DFT results

- Sc<sub>8</sub>As<sub>4</sub>Se<sub>3</sub> [C2/m, no. 12]: r2SCAN density 4.65 g/cm³, energy above competing phases 52 meV/atom, cohesive energy 5.00 eV/atom, states at Fermi level 0.48 per eV per atom
- Ca<sub>2</sub>Ti<sub>2</sub>O<sub>5</sub>Br<sub>2</sub> [I4/mmm, no. 139]: r2SCAN+rVV10 density 3.76 g/cm³, energy above competing phases 19 meV/atom, cohesive energy 5.98 eV/atom
- YCuSn2 [P4/nmm]: r2SCAN density 7.22 g/cm³, energy above competing phases 32 meV/atom, cohesive energy 4.11 eV/atom, states at Fermi level 0.45 per eV per atom
- GdScO2 [R-3m]: r2SCAN density 5.59 g/cm³, energy above competing phases 101 meV/atom, cohesive energy 6.52 eV/atom
- TiAg<sub>15</sub> [P4/mmm, no. 123]: r2SCAN density 9.98 g/cm³, cohesive energy 2.94 eV/atom, states at Fermi level 0.386 per eV per atom
- NaLaTiO<sub>4</sub> [P4/nmm, no. 129], non-spin-polarized: r2SCAN density 4.91 g/cm³, cohesive energy 6.25 eV/atom
- Ca<sub>3</sub>Bi<sub>2</sub>Te<sub>6</sub> [R-3m, no. 166]: r2SCAN+rVV10 density 5.86 g/cm³, energy above competing phases 15 meV/atom, cohesive energy 3.57 eV/atom
- BiCuW<sub>2</sub>O<sub>8</sub> [C2/m, no. 12]: r2SCAN+rVV10 density 8.17 g/cm³, cohesive energy 5.77 eV/atom
- spinel Y<sub>2</sub>CdSe<sub>4</sub>: r2SCAN density 4.98 g/cm³, energy above competing phases 4 meV/atom, cohesive energy 4.56 eV/atom
- Y<sub>6</sub>In<sub>2</sub>O [Fm-3m, no. 225]: r2SCAN density 5.67 g/cm³, energy above competing phases 58 meV/atom, cohesive energy 4.59 eV/atom, states at Fermi level 0.69 per eV per atom
- TaNb<sub>2</sub>Mo<sub>2</sub> [Cmcm, no. 63]: r2SCAN density 10.97 g/cm³, energy above competing phases 9 meV/atom, cohesive energy 6.55 eV/atom, states at Fermi level 0.75 per eV per atom
- Ni<sub>21</sub>Ga<sub>2</sub>B<sub>6</sub> [Fm-3m, no. 225]: r2SCAN density 8.55 g/cm³, energy above competing phases -10 meV/atom, cohesive energy 5.14 eV/atom, states at Fermi level 0.53 per eV per atom
- Er<sub>3</sub>GaS<sub>6</sub> [Cmc2<sub>1</sub>, no. 36]: r2SCAN density 5.71 g/cm³, energy above competing phases 0 meV/atom; vs measured: density = 5.83 g/cm³ (orthorhombic, X-ray density)
- ZnHfF<sub>6</sub> [Fm-3m, no. 225]: r2SCAN+rVV10 density 4.63 g/cm³, energy above competing phases 50 meV/atom, cohesive energy 5.22 eV/atom
- YGe2 [Cmcm]: r2SCAN density 6.03 g/cm³, energy above competing phases 33 meV/atom, cohesive energy 4.61 eV/atom, states at Fermi level 0.43 per eV per atom
- TlAlSe<sub>2</sub> [I4/mcm, no. 140]: r2SCAN density 6.07 g/cm³, energy above competing phases 9 meV/atom, cohesive energy 3.57 eV/atom